We ran DFT (PBEsol) on RP Ba2TiO4 ((001) film at +2% biaxial strain, space group Cmcm, the ideal Ruddlesden-Popper cell's axes a ≤ b) (remark: the same calculation in PBEsol on the r2SCAN+rVV10 structure missed its lab check) and found that its clamped-ion permittivity ε∞,a is 4.97, its clamped-ion permittivity along the b axis is 4.97 and its optical permittivity ε∞ along c is 5.00.
We ran HSE06 ΔSCF on r2SCAN geometries on an In atom (neighbours O at 2.06, 2.09, 2.12, 2.15 and 2.17 Å; nearest metal In at 3.23 Å; 3.88 Å from the defect) at interstitial H (charge +1; as a hydroxyl; nearest metals Ga at 2.4 Å, In at 2.6 Å, In at 2.9 Å, In at 3.1 Å and In at 3.3 Å) in amorphous In-Ga-Zn oxide (In:Ga:Zn = 10:1:1) (remark: not checked against measurements; a learned potential made the glass; includes a lasting rearrangement of the glass; without the cell's charged background, about 0.2 eV higher per unit of positive charge) and found that its In 3d BE shift vs. mean In BE of the defect-free film is 0.18 eV.